Calculated properties

the dication [Ga(C6H8N3O2)(H2O)3]²⁺ in water (octahedral, singlet, ligand bound by 1 amine N, 1 carboxyl O and 1 ring N, protonated at ring N; ligand, in any protonation state: L-histidinate) was studied in B3LYP-D4/C-PCM with no outer waters, where its Ga–O(carboxyl) bond length equals 1.972 Å, its bond distance between the gallium centre and the N donor in the ligand ring equals 2.011 Å, its distance from the Ga center to the coordinated amine nitrogen equals 2.045 Å, its shortest Ga–O(aqua) bond length equals 2.028 Å and its Ga–H2O bond length (max) equals 2.065 Å.